Computed values

monoclinic hafnium oxide in P2_1/c, lithium interstitial defect adjacent to hafnium-site magnesium (Li_i–Mg_Hf), spin-1/2 center with charge 0 and roughly C1 symmetry by PBEsol on HSE06 geometries (remark: this charge is never the stable one) => integrated spin density summed over all Hf sites -0.03 electrons, integrated spin density summed over all Li sites 0.00 electrons, integrated spin density summed over all Mg sites 0.00 electrons, integrated spin density summed over all O sites 1.04 electrons